First-principles data

Formula, Symmetry, System, Method, Calculated VBM–CBM gap [eV]
Pb₂WMoHf₄, "P4/mmm, no. 123", "(100) biaxial strain, ε = +1%", rMS-RPBEl, 0.00
HgSnPb₃S₅, "R3m, no. 160", -, evGW0@r2SCAN, 0.69